crystal; symmetry; system; theory; remark; formation energy [eV]
tetragonal La2MnIr3Si4; P-4m2, no. 115; neutral Ir vacancy (4-fold site), 30-atom host supercell, chemical potentials taken from the elemental phases; MS1; doubtful: it includes the strain energy of another functional's geometry; 2.31
triclinic KIBr6; P-1, no. 2; neutral H interstitial defect, 24-atom host supercell, chemical potentials taken from the elemental phases; r2SCAN meta-GGA; -; 0.55
orthorhombic ordered W0.25Mo0.75C; Pmn2_1, no. 31; neutral C vacancy (next to 4 Mo and 2 W), 32-atom host supercell, chemical potentials taken from the elemental phases; DFT (PBEsol); -; 2.59
trigonal YPt2Al3; P-3m1, no. 164; neutral Pt vacancy, 54-atom host supercell, chemical potentials taken from the elemental phases; HSE06 hybrid DFT; doubtful: it includes the strain energy of another functional's geometry; 2.85
trigonal LaPdSn; P31m, no. 157; neutral Pd vacancy (next to 3 La and 6 Sn), 27-atom host supercell, chemical potentials taken from the elemental phases; TM; doubtful: it includes the strain energy of another functional's geometry; 2.10
monoclinic ZnGa6SnN8; Pm, no. 6; neutral Ga self-interstitial, 32-atom host supercell, chemical potentials taken from the elemental phases; PET-OMat-S (machine-learned potential); -; 5.23
triclinic PdAu7Ag4; P-1, no. 2; neutral Pd antisite on the Ag site (next to 3 Ag, 8 Au and 1 Pd), 24-atom host supercell, chemical potentials taken from the elemental phases; DFT (PBEsol); -; -0.11
orthorhombic MgCuSnS4; Imma, no. 74; neutral S antisite on the Cu site, 28-atom host supercell, chemical potentials taken from the elemental phases; HSE06 hybrid DFT; doubtful: it includes the strain energy of another functional's geometry; 0.52
CsK2RhO2; I4/mmm; neutral K vacancy, 30-atom cell, from the pure elements; MACE-MPA-0 (machine-learned potential); -; 0.54
triclinic Ca2Zn2Bi3; P-1, no. 2; neutral Bi self-interstitial, 28-atom host supercell, chemical potentials taken from the elemental phases; HSE06 hybrid DFT; doubtful: it includes the strain energy of another functional's geometry; 1.99
rhombohedral ordered In0.375Ga0.625P0.75As0.25; R3m, no. 160; neutral In vacancy (site 1 of 3), 48-atom host supercell, chemical potentials taken from the elemental phases; DFT-LDA; doubtful: it includes the strain energy of another functional's geometry; 3.44
Y3CoAlS7; P63; neutral Y vacancy, 24-atom cell, from the pure elements; DFT (PBEsol); -; 6.18
tetragonal UOTe; P4/nmm, no. 129; neutral O vacancy, 24-atom host supercell, chemical potentials taken from the elemental phases; DFT (PBEsol); -; 5.74
tetragonal ordered W0.625Mo0.375; P4/mmm, no. 123; neutral W vacancy (site 2 of 3), supercell size: 32 atoms, chemical potential limit: Mo-rich; DFT (PBEsol); -; 3.41
monoclinic PbTiO3; P2_1/m, no. 11; neutral O vacancy (2-fold site), 30-atom host supercell, chemical potentials taken from the elemental phases; r2SCAN+rVV10; -; 4.87
cubic Ba2ZnUO6; Fm-3m, no. 225; neutral Zn antisite on the Ba site, 30-atom host supercell, chemical potentials taken from the elemental phases; DFT-LDA; -; 5.09